Q: What does r²SCAN+D3(BJ) give for As substituting for S in V2CS2 [R-3m] (1 in 14)?
A: The unit-cell edge length a is 3.045 Å, the lattice constant c is 25.30 Å, the mean distance between the dopant and its 3 nearest neighbours is 2.537 Å and the volume change per atom is 0.476 %.

Task: estimate the r²SCAN result for Zr₄IrGa [I422].
Answer: unit-cell edge length a 6.666 Å, lattice constant c 5.414 Å, theoretical density 8.652 g cm⁻³, average nearest-neighbor distance 2.800 Å and separation of the closest pair of atoms 2.707 Å